First-principles data

r²SCAN run on Cr at the Σ7 (21-30)[0001] symmetric tilt grain boundary in hcp Ru, one solute atom per 0.61 nm² (remark: this method missed its lab check) finished: segregation energy from a substitutional site in bulk Ru (negative if bound) (most stable site) = -0.44 eV